Simulation summary

Cu1 Mg1 Pt6 (Fm-3m, #225)
functional: rSCAN
remark: doubtful
average DOS within approximately ±0.2 eV of the Fermi level: 0.774 states/eV per atom

Al1 Ta2 V3 (R-3m, #166)
functional: PET-OMat-S (machine-learned potential)
cell volume per atom: 15.3 Å³ per atom

Ir1 Sb1 V1 (F-43m, #216), pressure: 2.5 GPa
functional: HSE06 hybrid DFT
average DOS within approximately ±0.2 eV of the Fermi level: 0.386 states/eV per atom
spin polarization near EF: 95.77 %
largest local magnetic moment (spin contribution): 1.268 μB

Zn2SSe (P3m1), +1.5% uniaxial strain along [0001]
functional: AM05
cell volume per atom: 21.6 Å³ per atom